Computed values

FeO(OH) (R3m) by DFT-HSE06 -> theoretical energy gap 3.63 eV
K3TlZn2Si2Te8 (P222), (100) surface by DFT-r2SCAN -> surface formation energy 0.20 J/m^2